DFT results

Compound & Space group & Case & Functional & Remark & Result \\
\hline
In1 P1 & F-43m & [11-2] shear on (111) at fixed hydrostatic p = 4 GPa, other σ_ij relaxed, σ and ε taken with respect to the unsheared state at p & RPBE & - & true shear stress (at 21% shear strain) 3.18 GPa; true shear stress (at 24.5% shear strain) 3.40 GPa; true shear stress (at 28% shear strain) 3.56 GPa; true shear stress (at 31.5% shear strain) 3.64 GPa; true shear stress (at 35% shear strain) 3.64 GPa; true shear stress (at 38.5% shear strain) 3.52 GPa \\
the gas-phase dissociation n-C5H12 → CH3CH2CHCH2CH3 + H & - & parent molecule: pentane & ωB97M-V//ωB97X-D3(BJ) & not checked against measurements & bond dissociation energy at 0 K 4.16 eV \\
porous OSG (SiCOH) network of composition Si27C18O45H54 with three Si atoms for every two methyl groups & - & reaction Si-O + HBr → Si-Br + H-O of one molecule with one Si-O bond, at one 1.63 Å bond picked for a low product, with the attacked Si bonded to 3 O and 1 C, and the leaving O to 2 Si at an angle of 151° to the bond, at the transition state & r2SCAN+rVV10 & the glass is a bond-switching model & Bader charge of the attacked Si 2.99 e; Bader charge of the leaving O -1.51 e; Bader charge of the molecule's Br -0.68 e; Bader charge of the transferred H 0.64 e \\
amorphous indium gallium zinc oxide with an atomic ratio of In:Ga:Zn = 4:1:1 & - & O atom (bonded to 4 In; 4.00 Å from the defect) at interstitial H (charge -1; as H on metal; nearest metals In at 1.8 Å, In at 1.9 Å, Zn at 3.1 Å, In at 3.3 Å and Ga at 3.3 Å) & r2SCAN & not checked against measurements; a learned potential made the glass; usually not the lowest form at this charge; without the cell's charged background, about 0.2 eV higher per unit of positive charge; with the core hole its sign may differ & initial-state O 1s binding-energy shift (relative to its element's mean in the defect-free film) 0.12 eV; initial-state O 1s binding-energy shift (relative to the same atom without the defect) 0.01 eV \\
amorphous SiO2 with one OH group to six Si (modelled as Si36O75H6) & - & reaction Si-O + HF → Si-F + H-O of one molecule with one Si-O bond, at one 1.64 Å bond picked for a low transition state, with the attacked Si bonded to 4 O, and the leaving O to 2 Si at an angle of 120° to the bond, with the molecule beside it, before it reacts & r2SCAN+rVV10 & the glass is a bond-switching model & distance from the attacked Si to the leaving O 1.63 Å; distance from the attacked Si to the molecule's F 3.65 Å; distance from the molecule's F to the transferred H 0.96 Å; distance from the leaving O to the transferred H 3.22 Å \\
hydroxylated m-ZrO2(-111) with 4.5 × 10¹⁴ bridging OH/cm² & - & tricarbonyl(trimethylenemethane)ruthenium adsorbed on a full inhibitor layer of trimethoxy(propyl)silane (bound by Si(nPr)(OMe)3 + H* → SiC5H13O2* + CH4O; 2.3 per nm²), less one molecule per cell,, supercell area of 1.33 nm² & transition-state theory on rev-vdW-DF2//r2SCAN+rVV10 & not checked against measurements; with estimated vibrations & Arrhenius activation energy of molecular desorption (250 °C) 0.82 eV; log10 of the rate constant of molecular desorption in s⁻¹ (150 °C) 7.0; log10 of the rate constant of molecular desorption in s⁻¹ (250 °C) 8.9; log10 of the rate constant of molecular desorption in s⁻¹ (350 °C) 10.2 \\
monoclinic Ga2O3 & - & Cu-on-Ga substitution, 1×10²⁰ cm⁻³ neutral defects on octahedrally coordinated Ga sites, 2 unpaired spins each & r2SCAN + T-matrix and Boltzmann transport & this method missed its lab check; leaves out scattering by the defect's spin or reorientation; the longest shear waves are probably too slow & mean phonon-defect scattering rate (1 THz) 0.066 ns⁻¹ \\
adsorbed Ta(NH2)F on ε-TaN(10-11) (N termination) & - & - & optB88-vdW//rev-vdW-DF2 & the same calculation in rev-vdW-DF2 missed its lab check & formation energy (against Ta(s), HF(g), NH3(g) and H2(g)) -3.48 eV \\
overall reaction NbBr5(g) + (13/4) SiH3N(CH3)2(g) = NbSi2(s) + (5/4) SiBr4(g) + (13/4) CH3NCH2(g) + (13/2) H2(g) & - & - & CCSD(T) with measured sublimation enthalpies and rev-vdW-DF2's formation energy of the solid & - & reaction enthalpy at 298 K 1.23 eV \\
gas-phase reaction InMe2(iBu) → InMe2 + iBu & - & - & a collision-limit estimate on r2SCAN-D4//PBE0-D3(BJ) & not checked against measurements & log10 of an upper bound on the high-pressure rate constant in s⁻¹ (200 °C) -4.9; log10 of an upper bound on the high-pressure rate constant in s⁻¹ (300 °C) -0.6; log10 of an upper bound on the high-pressure rate constant in s⁻¹ (400 °C) 2.5 \\
gas-phase dissociation GeH3(NEtMe)⁺ → GeH2(NEtMe)⁺ + H & - & - & ωB97M-V//ωB97X-D3(BJ) & not checked against measurements & dissociation energy at 0 K 2.09 eV \\
loss of one CH3C(CH2)CH3 ligand from Ta(CH3C(CH2)CH3)Cl4* to form TaCl4* and CH3C(CH2)CH3* on aluminum-terminated Al3Ta(110) & - & - & rev-vdW-DF2 & this method puts whole depositions too far uphill; the program warned about an electronic state & reaction energy (each species adsorbed separately) -0.88 eV \\
amorphous Si2N2O & - & one Kr atom, at one cell's bottleneck, in a ring of 6 Si, 5 N and 1 O atoms, centred 1.81 Å from the nearest atom of the undisturbed glass, closest contact Kr to N 2.46 Å & r2SCAN+rVV10 & not checked against measurements; a learned potential made the glass & barrier to permeation (highest point of the easiest path through the glass, relative to the free gas) 5.95 eV; barrier to diffusion (highest point of the easiest path through the glass, relative to the lowest site) 4.55 eV; zero-point correction to the barrier to permeation 0.03 eV \\
the gas-phase dissociative ionization e⁻ + Mn(OH)(CO)3 → Mn(CO)3⁺ + OH + 2 e⁻ & - & - & B2GP-PLYP-D3(BJ)//ωB97X-D3(BJ) & not checked against measurements & thermochemical threshold energy at 0 K 11.64 eV \\
O vacancy with added S near the amorphous SiO2/amorphous InGaZnO4 interface & - & 0.8 Å into the a-InGaZnO4 from interface 1 & HSE06 & one site in one model; a lower structure may be missing; includes a wider rearrangement of the stack; an unsure charge correction; not checked against measurements & binding energy (positive if bound) relative to a free S atom (Fermi level at the VBM of amorphous InGaZnO4) 5.64 eV; binding energy (positive if bound) relative to a free S atom (Fermi level at mid-gap of amorphous InGaZnO4) 3.02 eV \\
isolated slab with 8 metal-atom layers built from bulk ferroelectric Pca21 HfO2 in the (011) orientation & - & 1 by 2 cell, polar axis c, positive face gains 3 F⁻ and negative face has as many O swapped out for F per 74 Å² cell & r2SCAN+rVV10 & not checked against measurements & energy of the crystal that it was cut from relative to the bulk monoclinic (P21/c) phase 44.8 meV per cation \\
Ge-doped wurtzite Al0.75Sc0.25N with Ge on 12.5% of cation sites and charge-compensating vacancies on 4.17% of cation sites & - & 0 GPa, Al28Sc12Ge6N48 quasirandom supercell, single configuration & r2SCAN+rVV10 & - & longitudinal sound speed along c at open circuit 8.69 km/s \\
reaction WO2(OH)-OWO2OH + CH3COOH (aq, W-O cleavage, WO3 cluster model) & - & microsolvated by 3 extra waters, 1 mol/L etchant, metal binds the entering ligand first & LC-ωPBE-D3(BJ)/SMD//B3LYP-D4 & this method missed its lab check; includes the metal's uptake of water; the metal may hold too few waters; forms with a further bridge, which can be much lower, were left out & Gibbs energy of the reactant complex relative to the separated reactants (25 °C) -36.0 kJ/mol; Gibbs energy of the first transition state relative to the separated reactants (W-O forms, 25 °C) 2.2 kJ/mol; Gibbs energy of the first intermediate relative to the separated reactants (with the bond whole and a new group other than water on the metal, 25 °C) -30.1 kJ/mol; Gibbs energy of the second transition state relative to the separated reactants (H transfer, 25 °C) -9.1 kJ/mol; Gibbs energy of the second intermediate relative to the separated reactants (with the bond whole and a new group other than water on the metal, 25 °C) -10.3 kJ/mol; Gibbs energy of the product complex relative to the separated reactants (25 °C) 7.7 kJ/mol \\
cleavage of the OsO2F–O bond in gas-phase OsO3F & - & - & B2GP-PLYP-D3(BJ)//ωB97X-D3(BJ) & not checked against measurements & bond dissociation energy at 0 K 3.82 eV \\
gaseous ZnEt(NHMe)⁻ & - & doublet, anion of: ethyl(methylamido)zinc & ωB97X-D3(BJ) & the ion is at best metastable & zero-point energy 3.147 eV \\
otherwise uncovered (10-10) surface of GaN & - & reaction Cl* + H* → HCl(g) (recombinative desorption) at two top atoms that surface each other across a trough (Ga-Cl and N-H), surface supercell of 1.32 nm² & RPBE//r2SCAN+rVV10 & r2SCAN+rVV10 missed its lab check on barriers; no saddle was found & activation barrier 2.23 eV \\
bare Ru(0001) surface & - & reaction RuO4 → RuO3* + O* at a full inhibitor layer of bis(dimethylamino)dimethylsilane (bound by SiMe2(NMe2)2 → SiC6H17N2* + ½ H2; 1.9 per nm²), 1.57 nm² supercell, gas pressure 10 Pa & transition-state theory on rev-vdW-DF2//r2SCAN+rVV10 & not checked against measurements; from a constrained structure, not a true saddle; other bonds change too; the adsorbed precursor is ionized, so this holds only at about one per cell; the inhibitors move aside, over an unknown barrier; with estimated vibrations & log10 of the net rate per site in s⁻¹, ignoring competing reactions (150 °C) 4.3; log10 of the net rate per site in s⁻¹, ignoring competing reactions (250 °C) 4.3; log10 of the net rate per site in s⁻¹, ignoring competing reactions (350 °C) 4.2 \\
amorphous GeO2 & - & reaction Ge-O + H2O → Ge-OH + H-O of one molecule with one Ge-O bond, at one 1.76 Å bond picked as typical, with the attacked Ge bonded to 4 O, and the leaving O to 2 Ge at an angle of 126° to the bond & PBE0-D3(BJ) on r2SCAN+rVV10 geometries & barely checked against measurements; a learned potential made the glass; probably about 0.2 eV too low, to judge by coupled cluster on molecules; the highest of 2 saddles & transition-state energy (relative to the free gas and the empty glass) 0.98 eV \\
dissociative electron attachment to gas-phase SiFI2 yielding SiFI⁻ + I & - & - & CCSD(T)//ωB97X-D3(BJ) & not checked against measurements & thermochemical threshold energy at 0 K 0.16 eV \\
gas-phase reaction Pb(NMe2)2 → Pb(NMe2) + NMe2 & - & - & a collision-limit estimate on PBE0-D3(BJ) & not checked against measurements & log10 of an upper bound on the high-pressure rate constant in s⁻¹ (200 °C) -0.8; log10 of an upper bound on the high-pressure rate constant in s⁻¹ (300 °C) 2.7; log10 of an upper bound on the high-pressure rate constant in s⁻¹ (400 °C) 5.1 \\
Zr-doped Pbcn HfO2 (25 cat.% Zr) & - & 0 GPa, Hf24Zr8O64 quasirandom supercell, single configuration & r2SCAN+rVV10 & not checked against measurements & energy relative to the polar Pca21 phase 77.5 meV per formula unit \\
C1 Si1 & P6_3mc & nickel interstitial at the 90-degree C-core basal-plane Shockley partial, 4H polytype, Burgers vector 1/3⟨1-100⟩, line along ⟨11-20⟩, glide plane (0001), core structure: glide set, with the double-period reconstruction, one defect per 12.3 Å of line & r2SCAN & - & distance from Ni to its nearest atom (at the core, charge 0) 1.96 Å; Löwdin charge of Ni (at the core, charge 0) 0.66 e; distance of its best site from the core's centre (charge 0) 1.8 Å; excess Voronoi volume of its best site in the clean core (charge 0) -0.2 % \\
β-Si3N4 & P6_3/m & Ge-on-Si substitution, lowest-energy configuration for each charge state & DD-r2SCAN & not checked against measurements & lowest principal value of the elastic dipole (positive if it expands the crystal) (charge -2, Fermi level at the valence band top) 4.3 eV; middle principal value of the elastic dipole (positive if it expands the crystal) (charge -2, Fermi level at the valence band top) 5.3 eV; highest principal value of the elastic dipole (positive if it expands the crystal) (charge -2, Fermi level at the valence band top) 21.8 eV \\
In_Al defect in the first atomic plane of the Al-terminated (001) facet of θ-CuAl2 & - & - & r2SCAN+rVV10 on rescaled rev-vdW-DF2 geometries & the same calculation in rev-vdW-DF2 missed its lab check on pure metals & substitution energy (In taken from gaseous InH3 minus 3/2 H2, Al returned to solid Al) -2.14 eV; segregation energy (from the like site 4.7 Å deep, negative if this site is favored) -0.79 eV \\
Si2 Ti1 & Fddd & isolated 0.5 nm thick (111) slab, cell axes a, b, c in order of increasing length, atomic layers: 8, termination: Si on both faces, unrelaxed outermost Si–Si interlayer spacing: 0.28 Å & r2SCAN & this method missed its lab check on elements' work functions; partly reconstructed from the ideal cut & work function 4.75 eV \\
interstitial O near the interfaces of the Si(001)/SiO2/HfO2 stack & - & d = 0.6 Å into Si from interface 1, upper SiO2/Si(001) face, 2-fold Si coordination for q = 0, 2-fold for q = -2 & r2SCAN & one site in one model; one charge is only metastable; not converged with the cell's size; the same calculation in HSE06 missed its lab check & transition level above valence band of Si (0/-1) 3.98 eV; transition level above valence band of Si (0/-2) 2.28 eV \\
gaseous SiH2=NH & - & name: silanimine & binary-encounter-Bethe (BEB) theory on Hartree-Fock orbitals with an ωB97M-V threshold & not checked against measurements & electron-impact ionization rate coefficient (Maxwellian electrons, kT = 2 eV) 2e-16 m³/s; electron-impact ionization rate coefficient (Maxwellian electrons, kT = 3 eV) 1.5e-15 m³/s; electron-impact ionization rate coefficient (Maxwellian electrons, kT = 5 eV) 9.5e-15 m³/s; electron-impact ionization rate coefficient (Maxwellian electrons, kT = 10 eV) 4.7e-14 m³/s \\